DFT results

Formula  Space group  System  Method  Remark  Result
silver cobalt gallium oxide AgCoGaO₃  No. 31  (100)-oriented surface, film 8.0 angstroms in thickness  PBE  -  specific surface energy 0.3 J/m²
ScInAlN3  P3m1  neutral In vacancy, 24-atom cell  revPBE  doubtful: the moment doesn't fit the electron count, so bands are partly filled on this k-mesh  net spin magnetisation per cell 1.142 μ_B; maximum site-projected spin moment 0.055 μ_B